Computed values

## tetragonal BiK₂NbO₆ (P4/mmm)
PBE results
remark: doubtful: it includes the strain energy of another functional's geometry
E_form: -1.8 eV/atom

## orthorhombic Au₃Bi (Pmmn)
PBE results
remark: doubtful: it relaxed to a cell whose proportions differ from the given one's by over 8%
E_form: 0.0 eV/atom

## cubic MgW₂ (Fd3̄m)
PW91 results
E_form: 0.5 eV/atom

## MgCdBr4, sheet
SevenNet-l3i5 (machine-learned potential) results
E_form: -1.3 eV/atom

## rhombohedral ordered Si₀.₁Ge₀.₉ (R3m)
PBE results
remark: doubtful: it includes the strain energy of another functional's geometry
E_form: 0.0 eV/atom

## trigonal BiSbTe₂ (P3m1)
PBE results
remark: doubtful: it includes the strain energy of another functional's geometry
E_form: -0.2 eV/atom

## tetragonal AgCl₆CsInK (P4/nmm)
PET-OMat-S (machine-learned potential) results
E_form: -1.5 eV/atom

## cubic AgIn₅Se₈ (F4̄3m)
PET-OMAD-S (machine-learned potential) results
E_form: -0.5 eV/atom

## orthorhombic Au₂BaCaSi₂ (Pmm2)
PBE results
remark: doubtful: it includes the strain energy of another functional's geometry
E_form: -0.6 eV/atom

## hexagonal CLi₆O (P6̄m2)
MACE-MPA-0 (machine-learned potential) results
E_form: -0.4 eV/atom

## Hf3Si3N8 (Pm)
PBE results
remark: doubtful: it includes the strain energy of another functional's geometry
E_form: -1.1 eV/atom

## orthorhombic CoHfRuSi₂ (Cmme)
r2SCAN results
E_form: -0.7 eV/atom

## C15 HfZn₂ (Fd3̄m)
PBEsol results
E_form: -0.2 eV/atom

## orthorhombic Al₈CuRh₂Ta (Cmmm)
PW91 results
remark: doubtful: it includes the strain energy of another functional's geometry
E_form: -0.3 eV/atom

## monoclinic SbSe₅Ta (Pm)
PBE results
E_form: -0.3 eV/atom

## tetragonal ordered Hf₀.₈Zr₀.₂C (I4/mmm)
r2SCAN results
E_form: -1.2 eV/atom

## Sb3Se4Br (C2/m)
SevenNet-l3i5 (machine-learned potential) results
E_form: -0.3 eV/atom

## orthorhombic BaCaHfO₆Zr (Pmmm)
BLYP results
remark: doubtful: it includes the strain energy of another functional's geometry
E_form: -3.5 eV/atom

## Cd3MnTe4 (Pmm2)
r2SCAN results
E_form: -0.6 eV/atom

## orthorhombic CFeRuTe (Pmn2₁)
revPBE results
remark: doubtful: it includes the strain energy of another functional's geometry
E_form: 0.5 eV/atom

## KLa2TaO6 (P21/c)
MACE-MPA-0 (machine-learned potential) results
remark: doubtful
E_form: -3.2 eV/atom

## moissanite-6H (CSi), input structure in space group P63mc
PBE+D3(BJ) results
remark: doubtful: it includes the strain energy of another functional's geometry
E_form: -0.3 eV/atom
measured: formation enthalpy = -65.2 kJ/mol, or -0.338 eV/atom (6H, 298 K)

## monoclinic Cl₄CuY (P2/m)
PBE+D3(BJ) results
E_form: -1.7 eV/atom

## NaOH (Pbcm)
PBE+D3 results
E_form: -1.5 eV/atom
measured: NaOH (rhombic, Cmcm): formation enthalpy = -425 kJ/mol (298 K)